GeSiO4 in Cmmm, neutral Si vacancy, 24-atom cell | PBEsol (remark: doubtful: the moment doesn't fit the electron count, so bands are partly filled on this k-mesh) | total spin magnetic moment of the cell: 3.656 μ_B | maximum atom-resolved spin moment: 0.418 μ_B